DFT results

When the Mg_Al-B_Al complex in wurtzite AlN in P6₃mc (charge +1, Cs symmetry, local vibrational mode: the highest of 2, mainly a stretch of N-B) is calculated with HSE06 at r²SCAN's lattice, the harmonic frequency is 1076 cm^-1.

When the Ti_Mg-Ga_Mg complex in periclase (MgO) (charge-state-specific ground-state geometry) is calculated with DD-r²SCAN (remark: not checked against measurements), the relaxation volume in charge state -1 with the Fermi level at the valence band maximum is 16.2 Å^3 and the relaxation volume (charge state -1, electron reservoir at the CBM) is 5.8 Å^3.

We ran r2SCAN on an As dangling bond (backed by two Ga and one In) with added Cl near the interface of Al2O3 on In0.5Ga0.5As(110) (1.0 Å into the In0.5Ga0.5As from interface 2, the lower (110) face of In0.5Ga0.5As against Al2O3) (remark: one site in one model; the site was built around H, so may be tight; a lower structure may be missing; the passivant doesn't stay bonded at the defect; the defect moves or rebonds away from this site; not checked against measurements) and found that its Cl binding energy at fixed charge state q = -1 (free-atom reference, positive = bound) is 0.49 eV.

We ran r²SCAN with HSE06 band edges on a Crᵢ center in Al3 In1 P4 in P4̄3m (ordered phase of the alloy) (remark: a lower state may be missing; less sure for a partly filled d or f shell; the host's gap may be too narrow) and found that its (+/2+) double donor level above the valence band is 0.34 eV, its (+/2+) double donor level below the conduction band is 2.06 eV, its (0/+) donor level above the valence band is 2.35 eV and its (0/+) donor level below the conduction band is 0.05 eV.

When the oxidation of the Si–Si bond in the silicon cluster model Si(OH)₃-SiH₂SiH₃ by HO₂⁻ in aqueous solution (with 3 extra water molecules treated explicitly, 1 mol L⁻¹ etchant, oxidation via a multistep mechanism) is calculated with r²SCAN-D4/SMD//B3LYP-D4 (remark: this method missed its lab check; the change with temperature is unreliable), the per-bond log10 TST rate (rate in s⁻¹) for 1 M etchant at T = 80 °C is 7.6.

We ran rev-vdW-DF2//r²SCAN+rVV10 on the reaction O-AlCl2* + N2H4 → O-AlCl(NHNH2)* + HCl (co-reactant's ligand exchange; following O-H* + AlCl3 → O-AlCl2* + HCl; the grafted Al is bonded to one O and one OH of the surface) on α-cristobalite SiO₂(101) surface with 4.9 single silanol groups/nm² (1.63 nm² supercell) (remark: r2SCAN+rVV10 missed its lab check on barriers; the products lie above the transition state; the saddle covers only part of the step) and found that its activation energy E_a measured from the adsorbed state is 1.30 eV, its ΔE‡ relative to separated reactants is 0.11 eV and its overall ΔE‡ including the desorption step (greatest rise from any state to any that follows it) is 1.74 eV.

We ran ωB97M-V/C-PCM//B3LYP-D4 on the aqueous cleavage of the Si-O bond of Si(OH)2-O in the ring Si(OH)2O(SiH2O)3 (a cluster model of SiO2) by HF2⁻ with NH4⁺ (3 further explicit waters, etchant at 1 mol/L, its parts already together, associative path) (remark: this method missed its lab check; in ωB97M-V/SMD it lies below a neighboring minimum, so is no barrier from that side) and found that its relative free energy of the second transition structure (H transfer) at 25 °C, with the sum of the isolated reactants set to zero is 38.2 kJ mol⁻¹.

We ran r²SCAN molecular dynamics on the recoil ejection of SiBr from the surface of Si(111) with one Si-H bond per outermost atom, of which 2.6 per nm² are converted to Si-Br (SiBr group with 3 Si–Si bonds to the solid and its Si at 2.25 Å below the outermost atom, launched as a whole with 18.73 eV along the outward normal, 1.15 nm² surface cell, T = 0 K, single trajectory) and found that its attractive force drawing SiBr back to the surface after 9.1 fs is 3.33 eV/Å, its attractive force drawing SiBr back to the surface after 18.58 fs is 4.77 eV/Å, its attractive force drawing SiBr back to the surface after 28.37 fs is 4.00 eV/Å, its attractive force drawing SiBr back to the surface after 38.53 fs is 2.50 eV/Å, its attractive force drawing SiBr back to the surface after 50.91 fs is 1.99 eV/Å and its attractive force drawing SiBr back to the surface after 62.08 fs is 1.88 eV/Å.

We ran HSE06 on r²SCAN geometries on an O atom (bonded to 1 In and 2 Ga at 1.82 to 2.08 Å) (the higher in coupling of 2 such) in a-InGaO (In:Ga = 1:5) (undefected host, quenched structure no. 5) (remark: such values missed their lab check; a learned potential made the glass) and found that its C_Q (e²qQ/h) of ¹⁷O is 5.53 MHz.

When a singly coordinated O bonded to one Al near the a-Al₂O₃/monolayer MoS₂ interface (0.9 Å into the amorphous Al2O3 from interface 2, total charge 0, reaction: O-H + H′2 → O-H′ + HH′) is calculated with HISS + transition-state theory with a kT/h prefactor (remark: one path at one site in one model; not checked against measurements), the base-10 logarithm of the zero-point-corrected forward rate in s⁻¹ at 125 °C is -11.1, the base-10 logarithm of the zero-point-corrected forward rate in s⁻¹ at 400 °C is -1.0, the log10(k_reverse [s⁻¹]) at 125 °C, incl. ZPE is -11.0 and the log10(k_reverse [s⁻¹]) at 400 °C, incl. ZPE is -1.0.

We ran PBE0-D3(BJ)//ωB97X-D3(BJ) on the gas-phase dissociative electron attachment e⁻ + MgCpCl → MgCp + Cl⁻ (remark: not checked against measurements) and found that its thermodynamic energy threshold E_thr at 0 K is 1.25 eV.

When the Ta_Hf-Sc_Hf complex in baddeleyite-type HfO₂ (charge-state-specific ground-state geometry) is calculated with DD-r²SCAN (remark: not checked against measurements), the P_min (q = 0), lowest principal value of the elastic dipole tensor P_ij (P > 0 for expansion) is -6.9 eV, the second-largest principal component of the elastic dipole tensor for charge state 0 (positive if the defect expands the lattice) is -4.9 eV and the largest principal value of the elastic dipole tensor in charge state 0 (positive for lattice expansion) is -4.3 eV.